First-principles data

Formula, Symmetry, Case, Theory, Remark, Result
NaFe2BiO6, R3, spins alternating (0001) planes, LDA, -, net magnetic moment μ 0.2 μ_B/atom
monoclinic Ba2SrHgO4, P2/m, -, PET-OMat-S (machine-learned potential), without LO-TO splitting, maximum zone-center phonon frequency (no LO-TO splitting) 441 cm⁻¹